Calculated properties

compound	symmetry	theory	remark	total magnetic moment per atom [μB per atom]
CsY2CuTeSe3	Cmcm	r²SCAN+rVV10	-	0.0
Sr2ZnO3	C2/c	HSE06	-	0.0
MgAlV4O8	F-43m	r2SCAN	the magnetic order is undecided	0.0
S6O17	P1	r2SCAN	-	0.0
Nb<sub>2</sub>MnCo<sub>5</sub>B<sub>2</sub>	P4/mbm	r2SCAN	-	0.8
Cu<sub>2</sub>NS<sub>4</sub>	P2/m	r²SCAN+rVV10	-	0.0
LiBC<sub>7</sub>	Pmmm	r2SCAN	-	0.0
ordered SnSe<sub>0.5</sub>S<sub>0.5</sub>	R3m	r²SCAN+rVV10	-	0.0
Ca<sub>12</sub>Ga<sub>8</sub>Al<sub>3</sub>Si<sub>12</sub>AsN<sub>36</sub>	P1	r2SCAN	-	0.0
La<sub>2</sub>SmO<sub>4</sub>I	P4/mmm	r2SCAN	4f moments left out	0.0
Ta<sub>5</sub>Ni<sub>35</sub>CuIn<sub>5</sub>Te<sub>4</sub>	Amm2	r2SCAN	-	0.0
Ti(SO<sub>4</sub>)(OH)<sub>2</sub>	P-1	r2SCAN	-	0.0
Sc<sub>4</sub>Sb<sub>2</sub>O	I4/mmm	r2SCAN	-	0.0
Y<sub>6</sub>WO<sub>12</sub>	R-3	HSE06	-	0.0
GdPaZr<sub>6</sub>O<sub>16</sub>	P1	r2SCAN	the magnetic order is undecided	0.3
Lu<sub>2</sub>Mn<sub>3</sub>O<sub>6</sub>	P-1	r2SCAN	-	0.0
Ni<sub>3</sub>In<sub>2</sub>Ge	P6/mmm	r2SCAN	the magnetic order is undecided	0.1
OsInGa	Fdd2	r²SCAN+rVV10	-	0.0
Ni<sub>2</sub>TiSi<sub>2</sub>O<sub>8</sub>	C2/m	r²SCAN+U	-	0.0
Sc<sub>5</sub>Mg<sub>12</sub>Al	P31m	r2SCAN	the magnetic order is undecided	0.0
K<sub>3</sub>Au	Cmcm	r²SCAN+rVV10	-	0.0
AuNi3N	P63/mmc	r2SCAN	-	0.0
barium tantalum oxynitride	Cmc2<sub>1</sub>	r²SCAN+rVV10	-	0.0
A-type neodymium oxide	-	r2SCAN	4f moments left out	0.0